DFT results

Formula  Method  Shortest bond from adsorbate C to surface Ti [Å]  C-H bond length within the adsorbate [Å]  C-C bond length within the adsorbate [Å]
CHCHCH adsorbed on N/Ti-terminated TiN(100)  rev-vdW-DF2  2.07  1.10  1.40